At the r2SCAN+rVV10//rev-vdW-DF2 level, the reaction MoI4* + H* → MoI3* + HI* on Mo/Si-terminated tetragonal MoSi2(110) (remark: the same calculation in rev-vdW-DF2 missed its lab check; no saddle, and the path may rise further; the top lies below the separated reactants or products) shows an activation energy along the proposed path, from separately adsorbed reactants of 1.69 eV.
According to DFT-HSE06, the B-Si pair (B_Si–Si_N) in beta-Si₃N₄ (charge +1, spin 1/2, on the N site with 3 Si at a mean 1.73 Å, about C1 symmetry, nucleus: Si with 4 N at 1.71 to 1.86 Å, 2.83 Å from the atom with the most spin) (remark: the isotropic part lacks core polarization) has a ²⁹Si HFC Axx (principal value of smallest magnitude) of -14.2 MHz, a middle principal silicon-29 HFC value by magnitude of -14.9 MHz and a largest-magnitude principal component of A(²⁹Si) of -18.3 MHz.
At the DFT-r2SCAN level, Si substituting for Al near the a-Al₂O₃/a-InGaZn₄O₇ interface (d = 0.8 Å from interface 1 into a-Al₂O₃, local coordination 4 × O) (remark: one site in one model; shallow levels aren't counted) shows a lowest-formation-energy charge state across the whole amorphous InGaZn₄O₇ band gap of 1 e.
According to r2SCAN on HSE06 geometries, the Hf-H pair (Hf_Al–Hᵢ) in theta-Al₂O₃ (charge -1, spin 1/2, on the Al site with 6 O at a mean 1.93 Å, about Cs symmetry, nucleus: O with 3 Al at 1.79 Å, 3.27 Å from the atom with the most spin) (remark: in a test radical the isotropic part was over 25% off the all-electron value) has a ¹⁷O isotropic hyperfine coupling constant of -10.7 MHz and a uniaxial hyperfine constant b of the oxygen-17 nucleus (A∥ = a + 2b) of -1.84 MHz.
According to HSE06 on r2SCAN geometries, an In atom (neighbours O at 2.11, 2.16, 2.17, 2.18, 2.29 and 2.30 Å; nearest metal Zn at 3.25 Å; 5.13 Å from the defect) at an O vacancy with one H 2.3 Å away (charge 0; as H on metal; the missing O was bonded to 3 In and 1 Zn; the metals nearest to the vacant site are In at 1.9 Å, In at 2.0 Å, In at 2.7 Å, Zn at 2.7 Å and In at 3.4 Å) in a-In–Ga–Zn–O with cation ratio In:Ga:Zn = 5:1:3 (remark: a learned potential made the glass; the structure isn't a minimum in HSE06; this form is never the stable one in HSE06) has a local s spin magnetization inside the PAW sphere of 0.003 electrons, a p contribution to the atom's net spin in its projector augmented-wave (PAW) sphere of 0.002 electrons and an on-site d spin population (PAW sphere) of 0.001 electrons.
At the DFT-r2SCAN level, the Al-In pair (Al_Ga–In_Ga) in monoclinic Ga₂O₃ (charge 0, on the Ga site with 6 O at 1.94 to 2.07 Å, atom: Al with 6 O at 1.86 to 2.00 Å, part of the defect) shows a ground-state Bader charge of Al of 2.53 e.
According to harmonic transition-state theory on optB88-vdW//rev-vdW-DF2, the reaction SiH₂I₂* → SiHI₂* + H* on Si-terminated PtSi(011) (axes b < a < c) precovered with 5.1 F per nm² (simulation cell of 1.58 nm² in the surface plane) (remark: the same calculation in rev-vdW-DF2 missed its lab check on clean surfaces' barriers; it may split as it lands) has a base-10 logarithm of the forward reaction rate constant in s⁻¹ at 200 °C of 7.1, a base-10 logarithm of the forward reaction rate constant in s⁻¹ at 300 °C of 8.0 and a base-10 logarithm of the forward reaction rate constant in s⁻¹ at 400 °C of 8.7.
According to harmonic transition-state theory on optB88-vdW//rev-vdW-DF2, the reaction Rh(CH2CHCHCH2)(Cp)* → Rh(CH2CHCHCH2)* + (Cp)* on Rh(111) precovered with 5.7 NH per nm² (simulation cell of 1.57 nm² in the surface plane) (remark: the same calculation in rev-vdW-DF2 missed its lab check on clean surfaces' barriers; an adsorbate's ring lies on the surface, and has nearly left its metal; an adsorbed state may be short-lived; may be too fast, as any rise to the separated fragments isn't counted) has a base-10 logarithm of the forward reaction rate constant in s⁻¹ at 200 °C of 12.2, a base-10 logarithm of the forward reaction rate constant in s⁻¹ at 300 °C of 12.3 and a base-10 logarithm of the forward reaction rate constant in s⁻¹ at 400 °C of 12.4.
According to BEEF-vdW on rev-vdW-DF2 geometries, an ordered monolayer of the carboxylic acid C12H24O3 (R-COOH → RCOO* + ½ H2, R = 11-hydroxyundecyl) on clean Ir(111) (4.49 molecules/nm², 2 per cell) (remark: not checked against measurements) has a φ (uncoated substrate) of 5.72 eV.
According to transition-state theory on r2SCAN+rVV10, the reaction O-AlEt2* + H2 → O-AlHEt* + C2H6 (co-reactant's ligand exchange; following O-H* + AlEt3 → O-AlEt2* + C2H6; the grafted Al is bonded to one O and one OH of the surface) on α-cristobalite SiO₂(101) at a hydroxyl coverage of 4.9 nm⁻² (one OH per silanol Si) (periodic cell with a 1.63 nm² cross section) (remark: this method missed its lab check on barriers) has a log10 reaction rate (s⁻¹ per free site, from the gas, 1 Torr, 100 °C) of -15.7, a log10 reaction rate (s⁻¹ per free site, from the gas, 1 Torr, 200 °C) of -11.3, a log10 reaction rate (s⁻¹ per free site, from the gas, 1 Torr, 300 °C) of -8.4 and a log10 reaction rate (s⁻¹ per free site, from the gas, 1 Torr, 400 °C) of -6.4.
According to DFT-r2SCAN, a Zn atom (with a share of the trapped electrons; neighbours O at 1.96 and 2.02 Å; H at 1.84 Å; nearest metal Ga at 2.46 Å; 1.58 Å from the defect) at an O vacancy holding one H (charge -1; as H on metal; the missing O was bonded to 1 In, 2 Ga and 1 Zn; nearest metals Zn at 1.6 Å, Ga at 2.0 Å, Ga at 2.1 Å, In at 2.5 Å and Ga at 2.9 Å) in a-In–Ga–Zn–O with cation ratio In:Ga:Zn = 2:3:1 (remark: a learned potential made the glass; it may ionize in a larger cell; metals trap two of the electrons, and in HSE06 such forms are almost never as stable as charge +1) has an increase in s-electron count within the atomic sphere relative to the same atom without the defect of 0.07.
According to DFT-r2SCAN, the Mg-Y pair (Mg_Hf–Y_Hf) in ordered Hf₀.₅Zr₀.₅O₂ in Pc (ordered alloy, lowest-energy configuration for each charge state) (remark: not checked against measurements) has a minimum principal component of the elastic dipole tensor, charge state -1, Fermi level at the valence band maximum (positive for expansion) of -0.8 eV, a median eigenvalue of Pij for q = -1 and EF = Ev (positive = lattice expansion) of 14.6 eV and a maximum eigenvalue of the elastic dipole tensor Pij for q = -1 and EF = E_VBM (positive = expansive) of 17.0 eV.
According to DFT-r2SCAN, an O atom (bonded to 2 In and 2 Ga; 3.72 Å from the defect) at an O vacancy with one H 3.4 Å away (charge -1; as H on metal; the missing O was bonded to 3 In and 1 Ga; the metals nearest to the vacant site are In at 1.5 Å, In at 2.0 Å, Ga at 2.2 Å, In at 3.3 Å and Ga at 3.6 Å) in amorphous oxide of In and Ga in the atomic ratio 1:1 (remark: such values missed their lab check; a learned potential made the glass; metals trap two of the electrons, and in HSE06 such forms are almost never as stable as charge +1) has a ¹⁷O QCC (C_Q) of 2.56 MHz and an EFG asymmetry parameter η of 0.67.
At the HSE06 on r2SCAN+rVV10 geometries level, cubic rocksalt (B1) ZnO doped with aluminum on 8.33% of the cation sites, charge-balanced by vacancies on 4.17% of the cation sites (fully relaxed, single Zn₄₂Al₄O₄₈ SQS) (remark: not checked against measurements) shows a valence band offset relative to the wurtzite phase (anion-aligned) of -0.23 eV and a conduction band edge position relative to the wurtzite conduction band edge, aligned at the anions of 0.33 eV.
According to r2SCAN ΔSCF on r2SCAN+rVV10 geometries, a Cl atom (bonded to Ge of the surface; one of 2 alike) of the adsorbed product of the step MoO2Cl* → MoO2* + Cl* (earlier: MoO2Cl2 dissociates at its bond to Cl) on unpassivated germanium (100) in the p(2×2) tilted-dimer structure (adsorbate coverage of 0.78 per nm²) (remark: its lab check passed, but had no case like this; the product may have lower forms) has a Cl 2p3/2 binding energy (referenced to the vacuum level of the adsorbate-free surface, calibrated to one measured line) of 203.08 eV.
According to binary-encounter-Bethe (BEB) theory on G0W0 levels//ωB97X-D3(BJ), gaseous InMeI2 (name: diiodo(methyl)indium) (remark: not checked against measurements) has an ionization rate constant Kiz for Maxwellian electrons at Te = 2 eV of 9.8e-16 m³/s, an ionization rate constant Kiz for Maxwellian electrons at Te = 3 eV of 6.9e-15 m³/s, an ionization rate constant Kiz for Maxwellian electrons at Te = 5 eV of 3.8e-14 m³/s and an ionization rate constant Kiz for Maxwellian electrons at Te = 10 eV of 1.6e-13 m³/s.
According to DFT-r2SCAN, a Zn atom (bonded to 4 O; to 5 O without the defect; 2.03 Å from the defect) at an O vacancy (charge +2; the missing O was bonded to 1 In and 3 Zn; nearest metals Zn at 2.0 Å, Zn at 2.1 Å, Zn at 2.5 Å, In at 2.8 Å and In at 2.9 Å) in amorphous oxide of In and Zn in the atomic ratio 1:2 (remark: not checked against measurements; a learned potential made the glass; includes a lasting rearrangement of the glass; without the cell's charged background, about 0.2 eV higher per unit of positive charge; with the core hole its sign may differ) has an initial-state contribution to the Zn 1s binding energy shift from the average over Zn atoms in the defect-free film of 0.58 eV and an initial-state Zn 1s core-level shift (CLS) from the same atom's binding energy in the pristine structure of 0.74 eV.
According to rev-vdW-DF2, arsenic atom replacing gallium in a free-standing GaS monolayer (remark: a lower bound, as the guest's own compounds aren't counted; not checked against measurements) has a neutral defect formation energy under Ga-rich conditions, with μ_As referenced to solid As of 2.49 eV and a neutral defect formation energy under S-rich conditions, with μ_As referenced to solid As of 1.21 eV.
At the r2SCAN+rVV10//rev-vdW-DF2 level, H adsorbed as a single atom on IrAl(110) with Al/Ir termination and 8.8 CH₃ units per nm² preadsorbed (simulation cell of 1.02 nm² in the surface plane) (remark: the same calculation in rev-vdW-DF2 missed its lab check on clean surfaces) shows a formation energy relative to H₂(g) of -0.55 eV and an adsorption energy difference from the bare surface (positive if weaker) of 0.18 eV.
At the r2SCAN + T-matrix and Boltzmann transport level, Ni incorporated on the Ga sublattice in GaN (charge state -1, 2 unpaired electrons, free-carrier scattering neglected, defect concentration 1 × 10²⁰ cm⁻³, directionally averaged) (remark: this method missed its lab check on dopants that give free carriers; the defect's scattering is probably a little low; leaves out scattering by the defect's spin or reorientation) shows a reduction in lattice thermal conductivity at room temperature of 45 % and an additional thermal resistivity at room temperature of 3.4 m K/kW.
According to DFT-r2SCAN, HfC in Fm-3m (in tension along [110], other stresses relaxed) has a volumetric strain at a tensile strain of 15% of 9.7 %.
At the rev-vdW-DF2 level, an ordered monolayer of the thiol C10H5F17S (R-SH → RS* + ½ H2, R = 1H,1H,2H,2H-perfluorodecyl) on bare θ-TaN(0001), ending in Ta (2.69 molecules per nm², 1 per cell) (remark: not checked against measurements; the uncoated surface has a lower, rebuilt form) shows a monolayer formation energy per molecule from the uncoated substrate and the vapor (negative values favorable) of -3.61 eV and a ΔE_rxn per unit area (vs uncoated surface + gas, negative if exothermic) of -9.7 eV/nm².
According to DFT-HSE06, the Ba-W pair (Ba_Hf–W_Hf) in monoclinic HfO₂ in P2₁/c (minimum-energy configuration at every charge state) (remark: not checked against measurements) has a lowest principal value of the force dipole tensor at defect charge q = 0 (positive when it dilates the crystal) of 11.8 eV, a middle principal value of the elastic dipole tensor Pij at q = 0 (positive = expands the crystal) of 22.6 eV and an elastic dipole tensor, max. principal value (q = 0, > 0 for expansion) of 33.1 eV.
At the DFT-HSE06 level, the Hf-N pair (Hf_Zr–N_O) in monoclinic ZrO₂ in P2₁/c (charge 0, spin 1/2, on the O site with 3 Zr at a mean 2.09 Å, about C1 symmetry, nucleus: Zr with 6 O at 2.04 to 2.27 Å and 1 N at 2.20 Å, 2.2 Å from the atom with the most spin) (remark: this charge is never the stable one; the isotropic part is numerically unsure by about 3 MHz; the isotropic part lacks core polarization) shows an isotropic ⁹¹Zr HFCC of 9.98 MHz.